First-principles data

At the r2SCAN meta-GGA level, tetragonal SrCu$_4$Sb$_2$ [P4$_2$/mnm, no. 136] shows a maximum ρλ over the transport axes of 30.0 ×10⁻¹⁶ Ω m².

At the r2SCAN+rVV10 level, monoclinic Ba$_2$TiSe$_5$ [P2$_1$/c, no. 14] shows a theoretical band gap E$_g$ of 1.71 eV.

According to r2SCAN meta-GGA, orthorhombic Sr$_3$TeO$_4$Br$_2$ [Amm2, no. 38] has an electron density-of-states effective mass of 1.3 m_0, a N$_C$ (300 K) of 3.7e+19 cm⁻³, a spacing of the two lowest CBs of 0.37 eV, a m$_h$* of 3.4 m_0, a hole density-of-states effective mass of 5.0 m_0 and an effective DOS N$_v$ (T = 300 K) of 2.8e+20 cm⁻³.

According to r2SCAN meta-GGA, YAgSn2S4 [P2/m] has an electron density-of-states effective mass of 1.1 m_0, a N$_C$ (300 K) of 2.8e+19 cm⁻³, a spacing of the two lowest CBs of 0.30 eV, a m$_h$* of 0.40 m_0, a hole density-of-states effective mass of 0.97 m_0 and an effective DOS N$_v$ (T = 300 K) of 2.4e+19 cm⁻³.

At the r2SCAN+rVV10 level, monoclinic C$_{13}$H$_{12}$Cl$_2$O$_5$ [P2$_1$, no. 4] shows a volume of 9.8 Å³/atom.

According to r2SCAN shifted to the HSE06 gap, orthorhombic Ba$_2$PuO$_3$ [Cmc2$_1$, no. 36] has a long-wavelength limit of the optical refractive index n$_∞$ of 2.46, a high-frequency relative permittivity of 6.07, an optical constant n at 589 nm of 2.34, a double refraction at long wavelengths of 0.234, a birefringence value (Δn) at λ = 589 nm of 0.340 and an energy at which direct absorption first reaches 1 per micrometre of 1.27 eV.

At the r2SCAN meta-GGA level, orthorhombic VWIrPt [Pmmm, no. 47] shows a maximum ρλ over the transport axes of 9.98 ×10⁻¹⁶ Ω m².

At the r2SCAN meta-GGA level, cubic BaSr$_7$Ti$_8$O$_{24}$ [Pm$\bar{3}$m, no. 221] shows a formation energy of -3.44 eV atom⁻¹.